DFT results

crystal	functional	interfacial spacing d [Å]
film of Pt(001) on HfO2(111) (baddeleyite type)	r2SCAN+rVV10	1.78
film of NiAl(110) on Pb-terminated tetragonal perovskite-structured PbTiO3(100)	r2SCAN+rVV10	2.39
film of Ag(111) on In2O3(110) (bixbyite type)	r2SCAN+rVV10	2.20
NiAl(110) on ThO2(111) (fluorite structure)	r2SCAN+rVV10	2.12
film of Pt(001) on Mg-terminated cubic perovskite-structured KMgF3(001)	r2SCAN+rVV10	2.59
Ir(111) on TiO2-ended SrTiO3(001) (cubic perovskite structure)	r2SCAN+rVV10	2.15
film of Sc(0001) on HfO2(101) (tetragonal zirconia type)	r2SCAN+rVV10	1.07
film of Na(110) on wurtzite-structured GaN(10−10)	r2SCAN+rVV10	1.97
film of Ni(111) on Co2Si-structured Ni2Si(210)	r2SCAN+rVV10	1.77
Pt(001) on Ta3N5(011) (pseudobrookite structure)	r2SCAN+rVV10	1.10
film of Nb(110) on Al2O3(100) (β-gallia type)	r2SCAN+rVV10	2.45
film of Zn(0001) on B-type pentoxide-structured Ta2O5(111)	r2SCAN+rVV10	2.27
film of Ni(111) on HfO2(100) (polar orthorhombic hafnia type)	r2SCAN+rVV10	1.64
Sn(100) on SrO-ended SrTiO3(001) (cubic perovskite structure)	r2SCAN+rVV10	2.80
film of Pd(001) on rock salt-structured NaF(110)	r2SCAN+rVV10	2.40
film of Ni(111) on TaN(110) (rock salt type)	r2SCAN+rVV10	2.01
film of Pt(111) on C40-structured VSi2(11−21)	r2SCAN+rVV10	1.87
Cr(110) on Sr-ended SrZrO3(101) (orthorhombic perovskite structure)	r2SCAN+rVV10	2.55
film of Pt(111) on rock salt-structured SrO(001)	r2SCAN+rVV10	2.57
film of Pd(111) on HfO2(111) (baddeleyite type)	r2SCAN+rVV10	1.76
film of Rh(001) on Zr-terminated orthorhombic perovskite-structured SrZrO3(010)	r2SCAN+rVV10	1.74
film of La(111) on spinel-structured ZnGa2O4(001)	r2SCAN+rVV10	1.65
Au(111) on ZrO2(001) (baddeleyite structure)	r2SCAN+rVV10	2.04
film of Tl(0001) on calcite-structured CaCO3(10−14)	r2SCAN+rVV10	2.83